formula	symmetry	case	functional	remark	result
gaseous VCl3(NiPr2)	-	name: trichloro(diisopropylamido)vanadium	B2GP-PLYP-D3(BJ)//ωB97X-D3(BJ)	not checked against measurements; the double hybrid and the other functionals disagree; spin-contaminated; the ion is at best metastable	adiabatic IP 6.28 eV
an O vacancy near the interface of amorphous Al2O3 on monolayer MoS2	-	5.3 Å into the amorphous Al2O3 from interface 2, at a site bonded to 3 Al	HSE06+D3(BJ)	one site in one model; one charge is only metastable; a nearby site is lower; a lower state of another sort isn't counted; not converged with the cell's size; a lower structure may be missing; this method missed its lab check	trap energy E$_T$ − E$_V$ for the +2/0 transition, with respect to the a-Al$_2$O$_3$ valence band 3.66 eV; (+2/0) charge transition level below the CBM of amorphous Al$_2$O$_3$ 1.78 eV
acetic acid adsorbed on bare Ge(111), with adatoms and rest atoms (2×2)	-	coverage 0.60 per nm², intact	r2SCAN+rVV10	at best metastable, as a reacted form is lower in r2SCAN+rVV10	adsorption-induced deformation energy of the surface 0.01 eV; distortion energy of the adsorbate, E$_{dist}$,ads 0.02 eV; interaction term of the adsorption energy, with adsorbate and surface in their deformed geometries -0.51 eV; nonlocal dispersion contribution to the adsorption energy -0.22 eV
amorphous multicomponent oxide with In, Ga and Zn cations in a mole ratio of 1:1:2	-	O atom (bonded to 1 In, 1 Ga and 1 Zn; 2.97 Å from the defect) at an O vacancy holding two H (charge 0; as two H on metals; the missing O was bonded to 1 In, 1 Ga and 2 Zn; nearest metals In at 2.1 Å, Zn at 2.1 Å, Zn at 2.1 Å, Ga at 2.5 Å and Zn at 3.4 Å)	LAK on r2SCAN geometries	such values missed their lab check; a learned potential made the glass	¹⁷O NMR quadrupolar coupling parameter C_Q 5.61 MHz
decomposition of surface-bound CH$_3$CH$_2$OH to surface-bound CH$_2$CH$_2$OH and H on Mo(110) with 10.7 coadsorbed CO per nm²	-	1.12 nm² cell	rev-vdW-DF2	the barrier may be too high, as the path starts above the reactants' lowest state	C-H bond length in the transition state (breaking bond) 1.59 Å; imaginary frequency of the transition state (magnitude, rigid slab) 656 cm^-1; Bader charge on the adsorbate in the transition state (net) -0.24 e; ZPVE correction to the forward barrier height -0.17 eV
elementary step CHCHCHCHCH* → CHCHCH* + C$_2$H$_2$* on the (110) surface of CoSi$_2$	-	-	non-spin-polarized r2SCAN+rVV10//rev-vdW-DF2 in VASP	the same calculation in rev-vdW-DF2 missed its lab check; these minima needn't be the lowest	E$_a$,fwd (from the adjacent pre-TS minimum) 0.607 eV; reverse barrier from the local minimum just after the transition state 1.090 eV
Ni$_2$Al$_3$	P$\bar{3}$m1, #164	W diffusion by exchange with a vacancy, on Ni's site, paired with a vacancy of Ni	optB86b-vdW on r2SCAN geometries	the same calculation in r2SCAN missed its lab check; an upper bound	activation energy of diffusion at a fixed vacancy concentration 1.54 eV
freestanding ZrO$_2$ membrane with (101) faces and 6 cation layers, derived from the tetragonal P42/nmc polymorph	-	indexed on a 3.6 × 3.6 × 5.2 Å cell, with 2 H2O taken up on each face, doped with 1 Al for Zr and 1 interstitial H per 45 Å² cell, dopants in the second cation layer	r2SCAN+rVV10	not checked against measurements	effective coordination number averaged over Al sites 4.7; average Al bond length 1.865 Å; average Bader charge on the aluminum atoms 2.51 e; shortest d(Al–H) 2.26 Å; mean change in the vectors of bonds distant from the dopant sites 0.02 Å
Cl-terminated Si$_{0.5}$Ge$_{0.5}$(100)-(2×1) with one Cl per dimer atom	-	etch step (*Ge)(*Si)(*SiCl)GeCl + H(g) → (*Ge)(*Si)GeHCl + *SiCl• (H• breaking the Ge-Si dimer bond, from the Ge side), at a site with one Ge that starts bonded to Cl at 2.16, Si at 2.41, Si at 2.47 and Ge at 2.44 Å, whose 2.47 Å bond breaks, 1.22 nm² cell	r2SCAN+rVV10	not checked against measurements; one random arrangement of the alloy	energy change on forming the product from the separated reactants -1.24 eV
V_O near the interface of amorphous Al$_2$O$_3$ deposited on monolayer WSe$_2$	-	2.1 Å into the amorphous Al2O3 from interface 1, at a site bonded to 3 Al	HSE06+D3(BJ)	one site in one model	total spin moment in charge state +1 1 μ_B; shortest Al-Al distance across the vacancy in charge state +1 3.05 Å; highest Hirshfeld atomic spin density, on Al, q = +1 0.49 μ_B
In-doped MgZnO$_2$ (Pmc2₁) with 3.12% of the Mg sites replaced by In (6.6×10²⁰ cm⁻³)	-	ordered alloy, periodic array of neutral dopants, at the undoped r2SCAN lattice, no spin-orbit coupling	TASK on r2SCAN geometries	not checked against measurements	Fermi level relative to the conduction band minimum in the rigid-band model of the undoped host with the same number of electrons 0.687 eV; D(E$_F$) for rigid bands of the pure host at matched electron density 1.6e+21 per eV per cm³
beta-Si$_3$N$_4$	-	Rh$_\text{Si}$, charge 0, spin 1/2, about Cs symmetry, nucleus: N with 2 Si at 1.71 to 1.72 Å and 1 Rh at 1.84 Å, 1.84 Å from the atom with the most spin	HSE06	-	¹⁴N Fermi contact hyperfine constant 16.0 MHz; nitrogen-14 anisotropic hyperfine parameter (A∥ − a)/2 6.58 MHz; C$_Q$(¹⁴N) 0.77 MHz; quadrupole asymmetry parameter 0.53; spin density integrated over the atom's Voronoi cell 0.090 electrons; site-projected net spin of s character (PAW sphere) 0.006 electrons
near-surface diffusion of atomic P into the Rh(100) slab	-	1.7 P atoms/nm², from its most stable site on the surface to that 2.15 to 4.3 Å deep	rev-vdW-DF2 + harmonic transition-state theory	not checked against measurements; the saddle leads to a state with a displaced host atom	log10 k (k in s⁻¹) at 200 °C -26.4; log10 k (k in s⁻¹) at 300 °C -19.6; log10 k (k in s⁻¹) at 400 °C -14.9
gas-phase ion-pair formation e⁻ + Pt(OH)(Me-amd) → Pt(Me-amd)⁺ + OH⁻ + e⁻	-	Me-amd: N,N'-dimethylacetamidinato	PBE0-D3(BJ)//ωB97X-D3(BJ)	not checked against measurements	E$_{th}$ (thermochemical, 0 K) 8.73 eV
ordered Hf$_{0.5}$Zr$_{0.5}$O$_2$	Pc, #7	F$_\text{O}$–W$_\text{Hf}$ center, polar orthorhombic phase, Hf and Zr in alternate (001) planes, charge -1, spin 1, on the O site with 2 Hf and 1 Zr at a mean 2.11 Å, about C1 symmetry, nucleus: Zr with 7 O at 2.07 to 2.34 Å and 1 W at 2.81 Å, 2.81 Å from the atom with the most spin	PBEsol on HSE06 geometries	hardly checked against measurements for such a metal; the isotropic part is numerically unsure by about 3 MHz; the isotropic part lacks core polarization	⁹¹Zr isotropic hyperfine coupling constant 1.99 MHz
InAlP$_2$:Si (P-4m2, 12.5% of In sites, [Si] = 1.4×10²¹ cm⁻³)	-	ordered alloy, periodic array of neutral dopants, at the undoped r2SCAN lattice, site symmetry -42m	r2SCAN	not checked against measurements	average bond length around Si 2.318 Å; displacement of the Si atom from its ideal lattice site 0.00 Å; average first-shell distance around the replaced atom in the undoped lattice 2.538 Å
product complex of the gas-phase ligand exchange Ni(CH2CHCH2)Cp + SiCl4 → NiCpCl + SiCl3CH2CHCH2	-	singlet	ωB97X-D3(BJ)	-	Ni–C distance (bond broken in the reaction) 2.02 Å; Ni-C Mayer bond order (bond broken by the reaction) 1.20; Si–Cl distance (bond broken in the reaction) 4.09 Å; Si-Cl Mayer bond order (bond broken by the reaction) 0.00; d(Ni–Cl) for the bond formed by the reaction 2.17 Å; Mayer bond index of the Ni-Cl bond that the reaction creates 0.86
zircon (ZrSiO$_4$)	-	V$_\text{O}$, charge +1, spin 1/2, about Cs symmetry, nucleus: Zr with 8 O at 2.11 to 2.29 Å, 3.66 Å from the atom with the most spin	r2SCAN on HSE06 geometries	this charge is never the stable one; the isotropic part is numerically unsure by about 3 MHz; the isotropic part lacks core polarization; in a test radical the isotropic part was over 25% off the all-electron value	⁹¹Zr isotropic hyperfine coupling constant -14.0 MHz
amorphous ternary oxide containing gallium and zinc in a mole ratio of 1 to 1	-	O atom (bonded to 1 Ga and 3 Zn; 3.31 Å from the defect) at an O vacancy with one H 2.8 Å away (charge -1; as H on metal; the missing O was bonded to 2 Ga and 1 Zn; the metals nearest to the vacant site are Ga at 1.5 Å, Zn at 1.9 Å, Ga at 2.1 Å, Zn at 3.3 Å and Ga at 3.4 Å)	r2SCAN	such values missed their lab check; a learned potential made the glass; metals trap two of the electrons	¹⁷O NMR quadrupolar coupling parameter C_Q -3.27 MHz; η (EFG) 0.65
low-density amorphous structure of InGaZnO$_4$ at 5.53 grams per cubic centimetre	-	O atom (neighbours Ga at 1.81 Å (which has 4 O), Zn at 2.11 Å (4 O), In at 2.24 Å (4 O), In at 2.49 Å (5 O); 2.14 Å from the defect) at an O vacancy (charge +2; the missing O was bonded to 2 In and 1 Ga; nearest metals In at 2.2 Å, Ga at 2.3 Å, In at 2.4 Å, In at 3.3 Å and Ga at 3.6 Å)	LAK with a full core hole on r2SCAN geometries	such values missed their lab check; a learned potential made the glass	O K-edge XAS onset shift vs. the same atom in the defect-free structure -0.23 eV; E$_{centroid}$(with defect) − E$_{centroid}$(without defect) for the same atom's O K-edge absorption -0.22 eV
zircon-type HfSiO$_4$	-	F$_\text{O}$–La$_\text{Hf}$ center, charge 0, atom: O with 1 Si at 1.60 Å, 1 Hf at 2.15 Å and 1 La at 2.30 Å, 2.3 Å from the defect	r2SCAN ΔSCF	such values missed their lab check	O 1s binding energy shift with respect to the pristine bulk -0.43 eV; initial-state term of ΔE$_B$(O 1s) (defective minus perfect crystal) -0.49 eV; screening contribution to the O 1s binding-energy shift with respect to the pristine crystal 0.06 eV
In at the coincidence interface of Mo(110) with Si-terminated 3C-SiC(111)	-	one solute atom per 0.84 nm², matched at 6:5 surface cells, rotated by 19.5°, SiC strained by 2.3% and 0.2%	RPBE	not checked against measurements; an idealized interface, with no sites tried inside the SiC	minimum segregation energy over all sites, relative to a substitutional site in bulk Mo (negative if bound) -0.11 eV
Ta$_2$N	P$\bar{3}$m1, #164	freestanding nanowire (growth direction [10$\bar{1}$0], diameter 0.44 nm), 6 atoms per repeat, as Ta4N2	RPBE on rescaled r2SCAN geometries	not checked against measurements	energy per atom relative to the bulk crystal at 0 K 2.083 eV per atom; effective surface energy γ$_{eff}$ at 0 K (excess energy per nominal area) 2.68 J m-2
zinc blende InP	F$\bar{4}$3m, #216	Be$_\text{In}$–O$_\text{P}$ center, charge +2, Cs symmetry, local vibrational mode: the 7th highest of 8 found about its light atoms, in a phonon gap	r2SCAN	-	fraction of the mode's kinetic energy on a P atom 2.16 Å from the defect's Be atom (larger fraction of 2 such atoms) 0.29; kinetic energy fraction of the mode localized on the smaller contributor of the 2 P neighbors at 2.16 Å from the defect Be 0.28; fraction of the mode's kinetic energy localized on the defect's O atom 0.12; fraction of the mode's kinetic energy localized on the defect's Be atom 0.09
amorphous ternary oxide containing indium and zinc in a mole ratio of 1 to 2	-	O atom (bonded to 1 In and 4 Zn; 2.44 Å from the defect) at interstitial H (charge +1; as a hydroxyl; nearest metals Zn at 2.4 Å, Zn at 2.5 Å, Zn at 2.6 Å, Zn at 2.7 Å and In at 2.7 Å)	r2SCAN	not checked against measurements; a learned potential made the glass; without the cell's charged background, about 0.2 eV higher per unit of positive charge; with the core hole its sign may differ	ΔE$_B$(O 1s, initial state) with respect to the pristine-film O average 0.25 eV; initial-state O 1s core-level binding energy shift relative to the same atom in the defect-free structure 0.12 eV
4H-SiC	-	P$_\text{Si}$–O$_\text{i}$ center, 4H polytype, charge -1, Cs symmetry, local vibrational mode: the highest of 5, mostly of atoms other than the defect's O and P, in a phonon gap	r2SCAN	its lab check passed, but had no case like this	mode frequency (harmonic) 700 cm^-1; harmonic vibrational frequency with carbon-13 substituted for carbon-12 at a neighbouring site 1.91 Å from the defect's phosphorus atom 684 cm^-1
uncovered β-Ga$_2$O$_3$ (010) surface	-	ordered monolayer of C6H6O (R-OH → RO* + H*, R = phenyl, H* on a surface anion), 4.37 molecules per nm², 3 per cell	rev-vdW-DF2	this kind of calculation missed its lab check	ML thickness (top atom of uncoated substrate to top atom of film, leaving out H) 5.0 Å
diffusion of the interstitial H along the coincidence interface of Al-terminated θ-CuAl2(001) with two sheets of graphene	-	matched at 3:20 surface cells, rotated by 15°, graphene strained by 3.5% and -0.4%	RPBE+D4	the same calculation in r2SCAN missed its lab check; an idealized interface; its electronic state is unsure; its dispersion energy is unsure	segregation energy relative to the same defect in bulk CuAl$_2$ (negative = favourable) -0.47 eV
tetragonal BaTiO3	P4mm	interstitial Mn	HSE06	the perfect host is probably unstable at 0 K; this charge state isn't settled	nearest-neighbor Mn-O distance (charge state +3) 1.85 Å; nearest-neighbor Mn-O distance (charge state +2) 1.89 Å
wurtzite-type ZnO(0001) capacitor with C-terminated TiC(111) electrodes at zero bias	-	8 cation planes thick, rock-salt TiC strained to fit the film, abrupt single-domain model	RPBE on r2SCAN+rVV10 geometries	the same calculation in HSE06 missed its lab check; the electrode is strained by up to 5.7%; an electrode reconstructed; sensitive to the k-mesh; a band edge is near the Fermi level in r2SCAN+rVV10, so carriers may spill into the film	electron SBH at the interface on the tail side of the polarization vector -1.24 eV; Φ$_n$ (P pointing toward the interface) -0.42 eV; hole Schottky barrier height with polarization pointing away from the interface 2.15 eV; E$_F$ − E$_V$ at the interface that the polarisation points towards 1.34 eV
WS2	-	recoiling W atom, 2H polytype, bonded to 6 S, 150-atom cell at 0 K, at r2SCAN+rVV10's lattice, kicked along [-1 0.52 0.48 0.11], 36° from pointing at a bonded neighbour, on a line that passes 0.9 Å from the W atom 3.0 Å ahead	r2SCAN molecular dynamics	not checked against measurements; run without spin, though a magnetic state lies lower	stored defect energy after relaxation (35.7 eV PKA) 8.28 eV
amorphous Al$_2$O$_3$ with no adsorbates or capping groups	-	etch step CH2F2(g) → CH2F (on 1 Al and 1 O) + F (on 1 Al) (CH2F2 breaking its C-F bond), 1.11 nm² cell	r2SCAN+rVV10	one patch of a glass that a learned potential made; charges from the smooth valence density	Bader charge of the reacting O atom at the transition state -1.50 e; Bader charge of the reacting Al atom at the transition state 2.49 e; Bader charge of the reacting C atom at the transition state 0.73 e; Bader charge of the reacting F atom at the transition state -0.79 e